cubic Rh2As (Fm-3m, #225), (100) surface by r2SCAN+rVV10 => specific surface energy 2.09 J m-2
rhombohedral La3AsSe3 (R3c, #161), (11-20) surface by r2SCAN+rVV10 (remark: may be polar) => specific surface energy 1.11 J m-2
β-W-type Nb3In, (211) surface by DFT-r2SCAN => specific surface energy 1.92 J m-2
WO3 (R3c), (02-21) surface by DFT-r2SCAN (remark: perhaps lowered by a distortion) => specific surface energy 0.67 J m-2
trigonal AlMo3Si2ON8H3 (P3m1, #156), (11-20) surface by r2SCAN+D4 => specific surface energy 2.95 J m-2
hexagonal SmCuPb (P63mc, #186), (10-13) surface by DFT-r2SCAN => specific surface energy 1.13 J m-2
tetragonal Na2CaOsN4 (I-42m, #121), (112) surface by DFT-r2SCAN => specific surface energy 0.70 J m-2
monoclinic Ti2GaGeC (P21/m, #11), (001) surface by DFT-r2SCAN => specific surface energy 1.44 J m-2